Computed values

| crystal | space group | functional | mass per unit volume [g/cm^3] | mean nearest-neighbour distance [Å] | unit-cell edge length a [Å] | b [Å] | lattice constant c [Å] | minimum distance from Pb to any other atom [Å] |
|---|---|---|---|---|---|---|---|---|
| cesium lead iodide | Cmcm, No. 63 | r²SCAN | 5.092 | 3.375 | 4.783 | 15.84 | 12.41 | 3.225 |